Simulation summary

Compound; Space group; Functional; Result
La2O6SnZn; #14; r2SCAN meta-GGA; "shear modulus 61 GPa; elastic modulus 162 GPa"
CaCu5; #191; PBEsol with the coupling to phonons; Sommerfeld constant γ 6.60 mJ/(mol K²)
AsKNi; #129; r2SCAN+rVV10; magnetization M 0.0 μ_B/atom
Bi2Ge3O9; #176; r2SCAN, of the electrons alone, at long wavelengths; "refractive index n 1.932; birefringence 0.042"
Na2H(OH); Cm; DFT (PBEsol); ΔH_f -0.9 eV/atom
Nb12AlSiSb2; Fm-3; r2SCAN meta-GGA; "mass per unit volume 8.26 g/cm³; atomisation energy per atom 5.98 eV/atom; DOS at the Fermi level 1.201 per eV per atom"
As2CsIn2; #139; r2SCAN+rVV10, from the Fermi surface; direction-averaged plasma frequency 3.73 eV
Mo2Ti3; #139; r2SCAN meta-GGA; magnetization M 0.1 μ_B/atom
Cl2Hg3Se2; #115; r2SCAN+rVV10; magnetization M 0.0 μ_B/atom
ErIrSn; #189; r2SCAN meta-GGA; volume 21 Å^3/atom
Cs2I6Po; #225; HSE06 hybrid DFT; computed minimum direct band gap 2.48 eV
Y3Ni3Ga; Cmcm; r2SCAN+rVV10; "mass per unit volume 6.51 g/cm³; signed distance to the hull of all other phases (positive above) 11 meV per atom; atomisation energy per atom 4.89 eV/atom; DOS at the Fermi level 0.70 per eV per atom"
K3PdH3; P4/mmm; r2SCAN+rVV10; magnetization M 0.0 μ_B/atom
HfTaNb4; Pm; r2SCAN meta-GGA; "mass per unit volume 10.85 g/cm³; signed distance to the hull of all other phases (positive above) 46 meV per atom; DOS at the Fermi level 1.41 per eV per atom"
Ge4S5Zn; #156; HSE06 hybrid DFT; computed E_g 1.1 eV
LiBeBO3; Cc; HSE06 hybrid DFT; computed E_g 8.5 eV